Formula	Space group	System	Method	Remark	Result
Pr2O3	P-3m1	-1% uniaxial strain along [0001]	WC	-	N(E) within ~0.2 eV of EF 1.873 states/eV per atom; spin polarization P close to the Fermi level 100 %; largest local magnetic moment (spin contribution) 1.907 μB
NiAl (nickel monoaluminide)	Pnma, no. 62	-	DFT-PBE	-	N(E) within ~0.2 eV of EF 0.384 states/eV per atom
Cr3Se4	-	sheet, uniaxial strain εxx = +1%, x ∥ shortest lattice vector	DFT (LDA)	-	N(E) within ~0.2 eV of EF 0.472 states/eV per atom; spin polarization P close to the Fermi level 87.85 %; largest local magnetic moment (spin contribution) 3.833 μB; energy relative to the unstrained structure 0.503 meV per atom; uniaxial stress as force per unit width (positive for tension) 1.102 N/m
Ni4GeSi3	Pm, no. 6	+1.5% uniaxial deformation along [001]	optB88-vdW	-	N(E) within ~0.2 eV of EF 0.281 states/eV per atom
W2O5 (tungsten(V) oxide)	Cmmm, no. 65	-0.5% equibiaxial strain in (001)	optB88-vdW	-	N(E) within ~0.2 eV of EF 0.257 states/eV per atom; energy relative to the unstrained structure 1.074 meV per atom; mean biaxial stress (tension positive) -2.789 GPa
RuB2	Pmmn	-	AM05	-	N(E) within ~0.2 eV of EF 0.216 states/eV per atom
AuSn8Sb	C222	-	SCAN	doubtful: the k-mesh, or the interpolation on it, may be too coarse	N(E) within ~0.2 eV of EF 0.508 states/eV per atom
Ti2CSi	R-3m	-1.6% biaxial strain in the (0001) plane	DFT-PBEsol	-	N(E) within ~0.2 eV of EF 0.456 states/eV per atom; ⟨vF⟩ 4.044 10⁵ m/s; energy relative to the unstrained structure 7.827 meV per atom; mean biaxial stress (tension positive) -5.456 GPa
TiSe (titanium(II) selenide)	Pnma, no. 62	-	DFT-PBE	-	N(E) within ~0.2 eV of EF 0.542 states/eV per atom
CoNiSi4	P4/mmm, no. 123	+1.5% uniaxial deformation along [100]	DFT-PBE	-	N(E) within ~0.2 eV of EF 0.195 states/eV per atom; energy relative to the unstrained structure 1.746 meV per atom; σ_uniaxial (tensile > 0) 3.062 GPa
brucite-type H2CoO2	-	-	r2SCAN+rVV10	doubtful: the average over energy may be far from the value at the Fermi level itself, and can even change the other way	N(E) within ~0.2 eV of EF 1.021 states/eV per atom
zinc-blende niobium(III) nitride	F-43m, no. 216	-	DFT (r2SCAN)	-	N(E) within ~0.2 eV of EF 0.650 states/eV per atom
TiTaVSi6	P2, no. 3	-2% equibiaxial strain in (001)	DFT-PBEsol	-	N(E) within ~0.2 eV of EF 0.273 states/eV per atom; energy relative to the unstrained structure 16.47 meV per atom; mean biaxial stress (tension positive) -9.970 GPa
ZrNbCSi	R3m, no. 160	-	vdW-DF2	-	N(E) within ~0.2 eV of EF 0.672 states/eV per atom; ⟨vF⟩ 3.572 10⁵ m/s
Co2GaAl	P4/mmm, no. 123	+1% uniaxial deformation along [110]	DFT-PBE	-	N(E) within ~0.2 eV of EF 0.563 states/eV per atom; ⟨vF⟩ 2.400 10⁵ m/s; energy relative to the unstrained structure 0.934 meV per atom; σ_uniaxial (tensile > 0) 2.395 GPa
CuAg2AuSn2	P-3m1, no. 164	-	DFT-PBE	-	N(E) within ~0.2 eV of EF 0.345 states/eV per atom
NbZrN2	P4/mmm, no. 123	lattice fixed to that of HfZrN2	optB86b-vdW	doubtful: the k-mesh, or the interpolation on it, may be too coarse	N(E) within ~0.2 eV of EF 0.479 states/eV per atom; ⟨vF⟩ 7.693 10⁵ m/s
AuBiTeSe	R3m	-	DFT (r2SCAN)	-	N(E) within ~0.2 eV of EF 0.269 states/eV per atom; ⟨vF⟩ 7.591 10⁵ m/s
MoReS2Se2	P3m1, no. 156	at 3 gigapascals	optB88-vdW	-	N(E) within ~0.2 eV of EF 0.539 states/eV per atom
La6ZnInC2	P4/mmm, no. 123	-	DFT-PBE	-	N(E) within ~0.2 eV of EF 1.009 states/eV per atom
LaRh2InSb	I4mm	-	DFT-PBE	-	N(E) within ~0.2 eV of EF 0.774 states/eV per atom
TiVFe2	P4/mmm, no. 123	-	DFT (r2SCAN)	doubtful	N(E) within ~0.2 eV of EF 0.605 states/eV per atom; ⟨vF⟩ 3.716 10⁵ m/s; spin polarization P close to the Fermi level 47.99 %; largest local magnetic moment (spin contribution) 1.471 μB
ZrTaVSi6	P2	-0.75% uniaxial strain along [010]	DFT-PBE	-	N(E) within ~0.2 eV of EF 0.272 states/eV per atom; energy relative to the unstrained structure 1.072 meV per atom; σ_uniaxial (tensile > 0) -2.986 GPa
Hg2AsI	R-3m, no. 166	-	DFT-PBEsol	-	N(E) within ~0.2 eV of EF 0.456 states/eV per atom; ⟨vF⟩ 5.928 10⁵ m/s